First-principles data

Ga2TeS in R-3m; DFT (LDA); electronic DOS in a window of about ±0.2 eV centered on the Fermi energy 0.458 states/eV per atom; ⟨v_F⟩ 8.034 10⁵ m/s
HfZrRe2Si2 in Amm2; DFT (PBE); electronic DOS in a window of about ±0.4 eV centered on the Fermi energy 0.261 states/eV per atom
ordered In0.8Ga0.2As in R3m, P = 4 GPa; DFT (PBEsol); lattice constant a 4.162 angstrom; unit cell dimension c 51.09 angstrom; crystal density 5.873 g/cm³; average nearest-neighbor distance 2.529 angstrom; d_min(Ga–first shell) 2.410 angstrom; maximum distance from Ga to its first-shell neighbors 2.499 angstrom
Hf3SSe5 in R3; optB88-vdW; V/N 25.2 A^3/atom
ordered Sc0.5Al0.5N in C2/m, under +1.5% shear between [010] and [100]; DFT (LDA); effective mass of electrons 0.33 m0
SrPbZr2O6 in P4/mmm; DFT (r2SCAN) (remark: doubtful); effective mass of electrons 0.81 m0
Sc2InGa3N6 in Pm; DFT (PBEsol); d_min(Sc–first shell) 2.182 angstrom; maximum distance from Sc to its first-shell neighbors 2.278 angstrom
Sr2ZrNbO6 in P4/mmm, input structure in space group P4/mmm; MACE-MPA-0 (machine-learned potential); enthalpy of formation -3.11 eV atom⁻¹